Simulation summary

At the DFT (r2SCAN) level, fluorine interstitial migration in θ-aluminum(III) oxide (q=-1) shows a migration energy along [0 1 0] of 0.69 eV, a diffusion barrier in the (0 0 1) plane (upper limit) of 1.80 eV and an upper limit of the migration energy for three-dimensional diffusion of 2.20 eV.